Calculated properties

Within rev-vdW-DF2//r²SCAN+rVV10, the etch reaction GaF3(s) + 2 HBr(g) → GaFBr2(g) + 2 HF(g) of GaF3 bulk (R-3c) (remark: only r2SCAN+rVV10 has a lab check's verdict) is found to have an overall reaction energy per atom removed of 1.16 eV.
Within RPBE//r²SCAN+rVV10, the reaction La* + 3 Cl* + 2 SMe2(g) → La vacancy + LaCl3(SMe2)2(g) at a top La atom (originally bonded to 8 Cl) on LaCl3(10-10) facet (1.96 nm² slab cell) (remark: not checked against measurements) is found to have an overall reaction energy per atom removed of 0.98 eV.
Within rev-vdW-DF2//r²SCAN+rVV10, the reaction Zr* + 4 CH3OH(g) → Zr vacancy holding 4 H + Zr(OCH3)4(g) at a top Zr atom (originally bonded to 6 O) on clean m-ZrO2(-111) (1.33 nm² slab cell) (remark: r2SCAN+rVV10 missed its lab check on which materials etch) is found to have an overall reaction energy per atom removed of -0.61 eV.
Within HSE06-D3(BJ)//r²SCAN+rVV10, the etch reaction ScF3(s) + 2 NH3(g) → ScF(NH2)2(g) + 2 HF(g) of ScF3 bulk (Pm-3m) (remark: only r2SCAN+rVV10 has a lab check's verdict) is found to have an overall reaction energy per atom removed of 6.25 eV.
Within rev-vdW-DF2//r²SCAN+rVV10, the etch reaction ZrF4(s) + CH3COOH(g) → ZrF3(CH3COO)(g) + HF(g) of ZrF4 bulk (C2/c) (remark: only r2SCAN+rVV10 has a lab check's verdict) is found to have an overall reaction energy per atom removed of 2.06 eV.
Within ωB97M-V//r²SCAN+rVV10, the reaction Al* + 3 F* + 2 NH3(g) → Al vacancy + AlF3(NH3)2(g) at a top Al atom (originally bonded to 5 F) on (11-20) surface of α-AlF3 (1.39 nm² slab cell) (remark: not checked against measurements) is found to have an overall reaction energy per atom removed of 1.34 eV.